GeW2O6 [P42/mnm] | r²SCAN (remark: without spin-orbit coupling) | theoretical VBM–CBM gap 0.00 eV
orthorhombic B24 Hf1 Mn1 Ti10 [Cmmm] | r²SCAN | E_form -1.03 eV atom⁻¹